We ran rev-vdW-DF2 on the band of the O-H stretch of hydrogen-bonded OH bonded to Si (one mode per cell) at the reacting site after the step O-MoCl3(OH)* + H2O → O-MoCl2(OH)2* + HCl (earlier: MoCl5 binds at O-H and loses Cl as HCl, then H2O replaces the grafted group's Cl with OH, releasing HCl) on hydroxylated α-cristobalite SiO2(101) (single silanols, 4.9 OH/nm²) (cell covering 1.6 square nanometres) (remark: such values missed their lab check in r2SCAN+rVV10; the product may have lower forms) and found that its wave number (harmonic) is 3418 cm^-1.
We ran rev-vdW-DF2 on the band of the skeletal bend at Si bonded to C, N and two O (mixed with the Si-C stretch of C bonded to two C and Si; the highest in wavenumber of 3 such; one mode per cell) at the reacting site after the step N-H* + SiPh(OMe)3 → N-SiPh(OMe)2* + MeOH on β-Si3N4(0001) with 6.0 NH2 and 6.0 NH per nm² (1.5 nm² cell) (remark: such values missed their lab check in r2SCAN+rVV10; the product may have lower forms) and found that its wave number (harmonic) is 720 cm^-1.